Q: What does r2SCAN meta-GGA give for potassium zinc phosphide (K<sub>4</sub>ZnP<sub>2</sub>) [No. 166] (strained +3% in shear between [0001] and [1-100]) (remark: doubtful)?
A: The harmonic average of the effective mass of holes over crystal directions is 2.684 m₀.

Q: What does r2SCAN meta-GGA give for cadmium mercury sulfide (Cd<sub>2</sub>HgS<sub>3</sub>) [No. 156] (biaxial ε<sub>∥</sub> = +2%, (0001) plane)?
A: The harmonic average of the effective mass of holes over crystal directions is 0.182 m₀.